DFT results

non-polar orthorhombic (Pbcn) HfO2 with uncompensated vacancies on 3.12% of the O sites, Hf32O62 supercell in its lowest-energy orientation, clamped to the 0% biaxially strained (001) plane of the polar phase by r²SCAN+rVV10 => effective coordination number around Hf 5.7, average bond length lav of Hf 2.090 angstrom, effective coordination number around O 2.9, average bond length lav of O 2.090 angstrom
the gas-phase dissociative ionization e⁻ + PCl5 → PCl4 + Cl⁺ + 2 e⁻ by ωB97M-V//ωB97X-D3(BJ) (remark: not checked against measurements) => thermochemical threshold at 0 K 15.36 eV
pair of neutral Ga and Y atoms in vacuum, lowest electronic state found, relative to the separated-atom limit by scalar-relativistic Hartree-Fock (remark: not checked against measurements) => interatomic potential energy U(r) at r = 0.7 Å 589.2 eV, interatomic potential energy U(r) at r = 0.8 Å 347.7 eV, interatomic potential energy U(r) at r = 0.9 Å 218.1 eV, interatomic potential energy U(r) at r = 1 Å 142.9 eV, interatomic potential energy U(r) at r = 1.1 Å 95.86 eV, interatomic potential energy U(r) at r = 1.2 Å 64.86 eV
ordered Hf0.5Zr0.5O2 (Pc), F_O–V_Zr center, polar orthorhombic, layer-by-layer Hf/Zr ordering on (001), defect charge -3, O site (nearest neighbors: 2 Zr at 2.04–2.16 Å, 1 Hf at 2.13 Å) by DFT-r2SCAN => Bader charge on a single O atom at 2.3 Å from the defect centre -1.23 e, Bader charge on a single O atom at 2.6 Å from the defect centre -1.26 e, O Bader charge averaged over 2 atoms located 2.8 Å from the center of the defect -1.25 e, Bader charge on a single Hf atom at 2.8 Å from the defect centre 2.66 e, Bader charge on a single O atom at 2.9 Å from the defect centre -1.32 e, Bader charge on a single Zr atom at 2.9 Å from the defect centre 2.67 e
gas-phase dissociative electron attachment e⁻ + ZrCl2(NMe2)2 → ZrCl(NMe2)2⁻ + Cl by ωB97M-V//ωB97X-D3(BJ) (remark: not checked against measurements) => thermochemical threshold at 0 K 4.83 eV
bare W(110), reaction Hf(OtBu)4 → Hf(OtBu)3* + OtBu* (Hf(OtBu)4 = tetrakis(tert-butoxo)hafnium), 1.48 nm² cell by optB88-vdW//r²SCAN+rVV10 (remark: r2SCAN+rVV10 missed its lab check on barriers; crowded by its periodic images) => activation barrier from the adsorbed state 0.46 eV, transition-state level, with the zero of energy at the separated reactants -2.42 eV
β-Si3N4(0001) with 6.0 NH2 and 6.0 NH per nm², after replacing 4.0 NH2 per nm² by Cl, reaction NH2(surface) + HCl(g) → Cl(surface) + NH3(g), 1.50 nm² cell by RPBE//r²SCAN+rVV10 (remark: not checked against measurements) => average reaction energy from zero to this coverage -0.44 eV, coverage-averaged reaction energy, 2.0 nm⁻² → this coverage -0.38 eV
C15 LaRh2 (Fd-3m), r2SCAN structure by LAK => ρλ at constant λ 17.6 ×10⁻¹⁶ Ω m²
Ni2Al3 (P-3m1), at stoichiometry by r²SCAN + transition-state theory with r²SCAN vibrations (remark: this method missed its lab check on diffusion in compounds; leaves out a mechanism that could be faster; a lower path may exist) => activation energy for net-transport (non-tracer) diffusion of Al along the c axis at 300 °C 3.94 eV, log₁₀ of the c-axis Al diffusivity for net mass transport (not the tracer diffusivity) in cm²/s at 100 °C -53.8, log₁₀ of the c-axis Al diffusivity for net mass transport (not the tracer diffusivity) in cm²/s at 300 °C -35.3, log₁₀ of the c-axis Al diffusivity for net mass transport (not the tracer diffusivity) in cm²/s at 400 °C -30.1, frequency factor D0 for net transport of aluminum along c, as distinct from tracer diffusion 0.2 cm²/s, activation volume ΔV* of the net-transport diffusion coefficient of Al along c (not the tracer coefficient) 0.65 atomic volumes
S substituting for Si at the Σ3 (112)[1-10] symmetric tilt grain boundary in fluorite CoSi2, 0.96 solute atoms per nm² by DFT-r2SCAN => closest S-Co approach 2.18 angstrom, closest S-Si approach 2.34 angstrom, Bader charge qB of the S impurity -0.81 e, dilation normal to the GB plane relative to the clean GB 0.01 angstrom
aqueous species Ru(C2H4NO2)(H2O)4²⁺, octahedral, doublet, ligand bound by 1 amine N and 1 carboxyl O; ligand, in any protonation state: glycinate by ωB97M-V/SMD//B3LYP-D4 with no outer waters => Wiberg bond order between ruthenium and the coordinated carboxyl oxygen 0.56, WBI(Ru–N_amine) 0.48, Ru–Ow Wiberg bond index (min) 0.27, maximum Ru–OH₂ Wiberg bond index 0.39
gaseous SeMe(OH) by PBE0-D3(BJ) => μ 1.91 D, highest occupied molecular orbital (HOMO) energy -6.33 eV, calculated H-L gap 5.40 eV, ZPE 133.9 kJ mol⁻¹, S° at T = 298 K 303 J/(mol K), calculated harmonic wavenumber of the strongest IR absorption band 359 cm^-1
TiNi2Cu (Pmmn), top surface (101), transport within that plane at right angles to [010], monocrystalline, completely diffuse boundary scattering, cell chosen with a < b by r²SCAN + a Boltzmann size-effect model (remark: not checked against measurements; its bulk resistivity comes from a calculation that missed its lab check) => resistivity of a 5 nm wide square wire at 295 K 55.8 micro-ohm cm, resistivity of a 10 nm wide square wire at 295 K 37.2 micro-ohm cm, resistivity of a 20 nm wide square wire at 295 K 28.0 micro-ohm cm
NiSi (Pnma), MnP-type structure, axes b < a < c, in compression along [001], other stresses relaxed by RPBE (remark: the structure may change to another form before the highest stress; not well converged with the k-mesh, so an early peak may not be real) => σ_true (compression positive) at compressive strain ε = 15.5% 10.0 GPa, σ_true (compression positive) at compressive strain ε = 16% 10.1 GPa, σ_true (compression positive) at compressive strain ε = 18% 12.0 GPa, σ_true (compression positive) at compressive strain ε = 20% 15.5 GPa, σ_true (compression positive) at compressive strain ε = 21% 16.8 GPa, σ_true (compression positive) at compressive strain ε = 21.5% 16.7 GPa
wz-AlN:B,Lu with 16.7% B and 16.7% Lu as percentages of all cation sites, unstressed, disorder represented by a single Al32B8Lu8N48 quasirandom cell by DFT-r2SCAN (remark: the same calculation in r2SCAN+rVV10 missed its lab check) => ε∞,⊥ 4.84, high-frequency relative permittivity ε∞ along c 4.96
clean Cu2O(111), ordered monolayer of the alcohol C4H10O (R-OH → RO* + H*, R = butyl, H* on a surface anion) by BEEF-vdW on rev-vdW-DF2 geometries (remark: not checked against measurements; a non-stoichiometric surface may be more stable; a small difference, which magnifies errors; at one density or more, not every molecule is bonded to the surface; at one density or more, protons moved, so the layer isn't quite the equation's product; at one density or more, includes a rearrangement of the surface) => energy change per molecule added on taking the packing density from 3.23 to 4.84 per nm² (negative if energy is released) -0.6 eV